First-principles data

We ran r2SCAN+rVV10 on Cs3YSb2Te6 [C2/m] and found that its occupation n_5s per Te atom is 1.8, its DOS-weighted average of E − E_VBM over occupied Te 5s states is -10.32 eV, its occupation n_5p per Te atom is 4.7 and its DOS-weighted average of E − E_VBM over occupied Te 5p states is -1.68 eV.

When Li6FeBr6Cl2 [I4/mmm] is calculated with r2SCAN+U, the occupation n_3d per Fe atom is 6.2, the DOS-weighted average of E − E_VBM over occupied Fe 3d states is -3.41 eV, the occupation n_4p per Br atom is 5.7, the DOS-weighted average of E − E_VBM over occupied Br 4p states is -1.97 eV, the occupation n_3p per Cl atom is 5.8 and the DOS-weighted average of E − E_VBM over occupied Cl 3p states is -2.11 eV.

When HfZrBi [P4/nmm] is calculated with r2SCAN, the occupation n_5d per Hf atom is 3.3, the occupied Hf 5d band centre relative to E_F is -1.78 eV, the occupation n_4d per Zr atom is 3.2, the occupied Zr 4d band centre relative to E_F is -1.97 eV, the occupation n_6s per Bi atom is 1.5 and the occupied Bi 6s band centre relative to E_F is -12.09 eV.

When La3Ni2 [R-3c] is calculated with r2SCAN, the occupation n_5d per La atom is 2.3, the occupied La 5d band centre relative to E_F is -1.67 eV, the occupation n_4f per La atom is 0.2, the occupied La 4f band centre relative to E_F is -1.51 eV, the occupation n_3d per Ni atom is 8.8 and the occupied Ni 3d band centre relative to E_F is -2.10 eV.